Calculated properties

1. YZnGe (P63/mmc), zinc-site indium (InZn), doped with 25% indium: r2SCAN density of states within about 0.4 eV of the Fermi energy 0.303 states/eV per atom
2. Pb2Sn4SSe5 (P1), I substituting for Se (site 3 of 5), 1 in 10: AM05 (remark: doubtful: it includes the strain energy of another functional's geometry) energy of substitution 0.8 eV
3. Sr3NBi (P63/mmc), (11-20)-oriented surface, 14.5-Å-thick slab: MACE-MPA-0+D3(BJ) (machine-learned potential) surface energy σ 0.7 J m-2
4. HfSnS4 (Imma): PET-MAD-S 1.6 (machine-learned potential) isotropic shear modulus μ (Hill approximation) 27.74 GPa, Young's modulus (Voigt–Reuss–Hill average) 68.87 GPa, highest Γ-point phonon frequency of the simulation cell 333.6 cm-1, excess enthalpy over a mechanical mixture of Fd-3m SnS2 and Fd-3m HfS2 35.73 meV/atom, isotropic Poisson ratio (VRH) 0.241, speed of sound (longitudinal, polycrystalline) 4.025 km s⁻¹